Calculated properties

* MgY2GeSb (Pmc21): r2SCAN+rVV10 (remark: doubtful: it includes the strain energy of another functional's geometry) mixing enthalpy with respect to P4/mbm MgY2Ge2 and P4/mbm MgY2Sb2 70.03 meV per atom